DFT results

| Compound | Space group | Case | Functional | Remark | Energy relative to the Pmmm ordering [meV/atom] |
|---|---|---|---|---|---|
| Ni2MnFe | P4/mmm | - | HSE12 | doubtful: it includes the strain energy of another functional's geometry | 58.57 |
| ordered Mg₀.₅Cd₀.₅B₂ | No. 51 | - | RPA@r2SCAN | - | 4.860 |
| VZnHgGa | Amm2 | - | PET-OMat-S (machine-learned potential) | - | 5.787 |
| PbCdSn₂TeSe₃ | No. 25 | - | r2SCAN meta-GGA | - | 2.847 |
| HfZr2TiN4 | Pmm2 | - | HSEsol | doubtful: it includes the strain energy of another functional's geometry | -9.577 |
| Hf3NbN4 | C2/c | - | optPBE-vdW | doubtful: it includes the strain energy of another functional's geometry | -10.56 |
| Cs₄AuH₃ | No. 69 | Fmmm configuration | TPSSh | doubtful: it includes the strain energy of another functional's geometry | 1.899 |